DFT results

Formula  Symmetry  Case  Theory  Remark  Result
S$_{4}$SnV(110)  Imma  film thickness 7.4 Å  PBEsol  -  DOS near E$_{F}$ (about ±0.2 eV) 0.352 states/eV per atom; highest spin moment of any atom 1.175 Bohr magnetons
Mg$_{2}$RhZr(110)  P4mm  film thickness 9.2 Å  rMS-RPBEl  -  DOS near E$_{F}$ (about ±0.2 eV) 0.723 states/eV per atom
MoRu3Si2  -  (110) film, about 8 Å thick (on the ordered crystal's own axes), with Pt for the outermost Ru  PBEsol  -  DOS near E$_{F}$ (about ±0.2 eV) 0.568 states/eV per atom
AuCuSn(100)  I4/mmm  film thickness 8.2 Å  HSE06  doubtful  DOS near E$_{F}$ (about ±0.2 eV) 0.289 states/eV per atom
AlNi$_{4}$ZnZr$_{2}$(10-10)  P-3m1  film thickness 7.0 Å  HISS  -  DOS near E$_{F}$ (about ±0.2 eV) 0.349 states/eV per atom
MgSc2In  Pmmm  -  HSE06  -  DOS near E$_{F}$ (about ±0.2 eV) 0.480 states/eV per atom; average electron speed at the Fermi level 4.182 10⁵ m/s
NpRh2Ge2  I4/mmm  (100) surface, 6.1 Å film  r²SCAN  doubtful: the cell isn't fully relaxed  DOS near E$_{F}$ (about ±0.2 eV) 0.979 states/eV per atom; electron spin polarization in an energy window around E$_{F}$ 58.68 %; highest spin moment of any atom 4.034 Bohr magnetons
Nb$_{2}$RuTa$_{2}$(101)  I4/mmm  film thickness 9.4 Å  AM05  -  DOS near E$_{F}$ (about ±0.2 eV) 0.729 states/eV per atom
B$_{2}$CPt$_{2}$Th(100)  I4/mmm  film thickness 7.6 Å  SOGGA  -  DOS near E$_{F}$ (about ±0.2 eV) 0.715 states/eV per atom
L21 AlCo$_{2}$Mn(110)  -  film thickness 8.0 Å  BEEF-vdW  -  DOS near E$_{F}$ (about ±0.2 eV) 0.847 states/eV per atom; electron spin polarization in an energy window around E$_{F}$ 28.46 %; highest spin moment of any atom 3.120 Bohr magnetons
CSnV$_{2}$ MAX phase(11-20)  -  film thickness 6.2 Å  PBEsol  -  DOS near E$_{F}$ (about ±0.2 eV) 0.930 states/eV per atom
InLu$_{2}$Ni$_{2}$  -  slab model of the (100) surface, around 7 angstroms thick, outermost lutetium swapped out for yttrium  optB88-vdW  -  DOS near E$_{F}$ (about ±0.2 eV) 0.780 states/eV per atom